GGA-PBEsol predicts that TiZrO4 (space group C2/m) (-3% uniaxial strain along [001]) has an onset of strong absorption (10 per μm) of 3.432 eV, a reflectance at 589 nm of 18.12 %, a refractive index at 589 nm of 2.483, an extinction coefficient at 589 nm of 0.000, a refractive index at 193 nm of 2.114 and an extinction coefficient at 193 nm of 1.090. In the lab, TiZrO4 (Pbcn) shows a refractive index of 2.2 (film, at 500 nm).
PET-OMAD-S (machine-learned potential) predicts that Au2Ag6As (space group Immm) has a lowest optical phonon at the zone centre (negative if imaginary) of 44.28 cm⁻¹.